{"formula": "BaRuF6", "sg": "P-1", "xc": "r2SCAN meta-GGA", "single-crystal elastic constant C11 [GPa]": 63.8, "single-crystal elastic constant C12 [GPa]": 32.7, "single-crystal elastic constant C13 [GPa]": 32.0, "single-crystal elastic constant C22 [GPa]": 69.0, "single-crystal elastic constant C23 [GPa]": 31.0, "single-crystal elastic constant C33 [GPa]": 61.0}
{"formula": "Y2CuGa5", "sg": "I4mm", "xc": "r2SCAN meta-GGA", "width of the hyperbolic frequency range [eV]": 0.00, "mean imaginary part of the interband dielectric function from 800 to 2500 nm": 43}
{"formula": "Sc₅SbAs₄", "sg": "No. 87", "xc": "r2SCAN meta-GGA", "ε″ (interband, 0.5 eV)": 3.9, "ε″ (interband, 0.75 eV)": 1.4, "ε″ (interband, 1 eV)": 9.2, "ε″ (interband, 1.25 eV)": 15, "ε″ (interband, 1.5 eV)": 16, "ε″ (interband, 2 eV)": 15}
{"formula": "InPd₆Mg", "sg": "No. 107", "xc": "r2SCAN meta-GGA", "Drude plasma frequency [eV]": 3.62, "Fermi velocity v_F (rms) [×10⁵ m/s]": 3.07, "figure of merit ρ_0λ [×10⁻¹⁶ Ω m²]": 15.9, "min. plasma freq. [eV]": 3.07, "Drude plasma energy (maximum over directions) [eV]": 3.87, "ρ_0λ along the best axis [×10⁻¹⁶ Ω m²]": 14.0}
{"formula": "Sn₄Ba", "sg": "No. 139", "xc": "r2SCAN meta-GGA", "volume [A^3/atom]": 32.6}
{"formula": "Nb2Se3", "sg": "C2/m", "xc": "r2SCAN meta-GGA", "total magnetic moment per atom [μB per atom]": 0.02}
{"formula": "ZnVP2O7", "sg": "P-1", "xc": "r²SCAN+U shifted to the HSE06 gap", "zero-frequency electronic refractive index": 1.73, "high-frequency dielectric constant": 2.99, "real part of the complex refractive index at 589 nm": 1.75, "long-wavelength refractive-index anisotropy": 0.036, "birefringence at a wavelength of 589 nm": 0.039, "direct absorption edge (α = 1 μm⁻¹) [eV]": 3.89}
{"formula": "MnVTa₂", "sg": "No. 123", "xc": "r2SCAN meta-GGA", "bare Drude plasma energy [eV]": 5.26, "lowest plasmon energy [eV]": 22.37, "fraction of incident sunlight absorbed by an opaque specimen [%]": 38, "luminous transmittance of a 10 nm thick film [%]": 18, "width of the hyperbolic frequency range [eV]": 0.00, "mean imaginary part of the interband dielectric function from 800 to 2500 nm": 41}